formula; space group; method; VB effective density of states at 300 K [cm⁻³]; energy separation to the next valence band of the same spin [eV]; magnitude of the VBM offset between spin channels [eV]
CaCl6KMn; #15; r2SCAN+U+rVV10; 3.9e+20; 0.00; 0.54